{"compound": "AuAsS2", "space_group": "Pm", "method": "BEEF-vdW", "volume [Å3/atom]": 27}
{"compound": "elpasolite Cs₂KCuF₆", "system": "-2.4% biaxial strain in the (111) plane, other dimensions held", "method": "MACE-MPA-0 (machine-learned potential)", "remark": "without LO-TO splitting", "highest-frequency Γ mode without LO–TO splitting [cm⁻¹]": 465}
{"compound": "anti-ReO3 copper nitride", "system": "+2.4% biaxial strain in the (110) plane, other dimensions held", "method": "MS2", "energy difference ΔE with respect to the unstrained lattice [meV/atom]": 12.34, "direction-averaged in-plane stress σ_ip (positive for tension) [GPa]": 6.365}
{"compound": "Hf2PtS6", "space_group": "P-3m1", "method": "MACE-MPA-0+D3(BJ) (machine-learned potential)", "remark": "without LO-TO splitting", "highest-frequency Γ mode without LO–TO splitting [cm⁻¹]": 337}
{"compound": "CoCuPt₈", "space_group": "Cmmm", "method": "WC", "electronic DOS in a window of about ±0.4 eV centered on the Fermi energy [states/eV per atom]": 1.432, "spin polarisation in the vicinity of the Fermi level [%]": -16.32, "maximum spin magnetic moment on a single atom [μB]": 1.948}
{"compound": "ScAuZn₂", "space_group": "Fm3̄m", "method": "r2SCAN meta-GGA", "formation energy per atom [eV per atom]": -0.5}
{"compound": "PtSO₄ (platinum(II) sulfate)", "space_group": "I4̄", "method": "MACE-MPA-0 (machine-learned potential)", "volume [Å3/atom]": 14}
{"compound": "YBi₃O₄Se₂", "space_group": "Amm2", "system": "+1% biaxial strain in the (001) plane", "method": "DFT (PBEsol)", "volume [Å3/atom]": 18}
{"compound": "Ag2Cu4AsPS8", "space_group": "Pm", "method": "DFT-LDA", "volume [Å3/atom]": 18}
{"compound": "Cu₃Ga₂Al", "space_group": "P4/mmm", "method": "r2SCAN meta-GGA", "ρ_0 × λ (∥ c) [10⁻¹⁶ Ω m²]": 18.46}
{"compound": "Rh₂AgIn", "space_group": "P4/mmm", "method": "RPA@r2SCAN", "formation energy per atom [eV per atom]": -0.1}
{"compound": "body-centered cubic lithium", "system": "+2.4% uniaxial strain along [001], other dimensions held", "method": "HISS", "calculated energy gap [eV]": 0.0, "measured": "unstrained Li (bcc, Im-3m): band gap 0 eV (a metal, no gap)"}